Computed values

## wurtzite gallium nitride, Mg_Ga-Mg_Ga pair, energetically preferred configuration in each charge state
HSE results
remark: the pair may not be bound; not checked against measurements
lowest eigenvalue of the elastic dipole tensor in charge state -2, with the Fermi level at the VBM (positive for lattice expansion): 7.5 eV
intermediate principal value of the elastic dipole tensor (positive = expansive) for charge state -2, Fermi level at the VBM: 7.7 eV
largest principal value of the elastic dipole tensor in charge state -2 with the Fermi level at the VBM (positive for lattice expansion): 9.5 eV

## corundum (alumina), Ga_Al-C_Al pair, energetically preferred configuration in each charge state
DD-r2SCAN results
remark: the supercell may bias an open shell's anisotropy; not checked against measurements
lowest eigenvalue of the elastic dipole tensor in charge state +2, with the Fermi level at the VBM (positive for lattice expansion): 0.1 eV
intermediate principal value of the elastic dipole tensor (positive = expansive) for charge state +2, Fermi level at the VBM: 1.7 eV
largest principal value of the elastic dipole tensor in charge state +2 with the Fermi level at the VBM (positive for lattice expansion): 27.9 eV

## wurtzite aluminum nitride, Mg_Al-Mg_Al pair, energetically preferred configuration in each charge state
DD-r2SCAN results
remark: not checked against measurements
lowest eigenvalue of the elastic dipole tensor in charge state -1, with the Fermi level at the VBM (positive for lattice expansion): 2.4 eV
intermediate principal value of the elastic dipole tensor (positive = expansive) for charge state -1, Fermi level at the VBM: 20.2 eV
largest principal value of the elastic dipole tensor in charge state -1 with the Fermi level at the VBM (positive for lattice expansion): 20.6 eV

## monoclinic hafnium oxide (space group P2_1/c), H_i-S_O pair, energetically preferred configuration in each charge state
r²SCAN results
remark: not checked against measurements
lowest eigenvalue of the elastic dipole tensor in charge state +3, with the Fermi level at the VBM (positive for lattice expansion): 6.3 eV
intermediate principal value of the elastic dipole tensor (positive = expansive) for charge state +3, Fermi level at the VBM: 14.1 eV
largest principal value of the elastic dipole tensor in charge state +3 with the Fermi level at the VBM (positive for lattice expansion): 23.1 eV

## 3C-SiC (space group F-43m), Ag on Si's site, in its lowest form at each charge
HSE results
remark: not checked against measurements
lowest eigenvalue of the elastic dipole tensor in charge state +1, with the Fermi level at the VBM (positive for lattice expansion): 6.6 eV
intermediate principal value of the elastic dipole tensor (positive = expansive) for charge state +1, Fermi level at the VBM: 14.1 eV
largest principal value of the elastic dipole tensor in charge state +1 with the Fermi level at the VBM (positive for lattice expansion): 14.1 eV

## alpha-quartz germanium dioxide, F_O-Al_Ge pair, energetically preferred configuration in each charge state
DD-r2SCAN results
remark: not checked against measurements
lowest principal value of the force dipole tensor at defect charge q = 0 (positive when it dilates the crystal): -0.7 eV
median of the three elastic dipole tensor eigenvalues for the defect with charge 0 (positive when the crystal tends to expand): 0.7 eV
largest eigenvalue of the defect force-dipole tensor at charge 0 (positive when the defect expands the lattice): 3.1 eV